Computed values

Formula  Symmetry  Functional  Remark  Mixing energy relative to V5Cr and V5Mo in the Cmmm structure [meV/atom]
monoclinic V10CrMo  #12  LDA  doubtful: it includes the strain energy of another functional's geometry  5.210